Computed values

Bi₃SbS₄Te₂ (Cm) by GAM (remark: doubtful: it includes the strain energy of another functional's geometry) => Bi₂S₂Te–Sb₂S₂Te mixing energy (R3m endmembers as reference) -10.96 meV per atom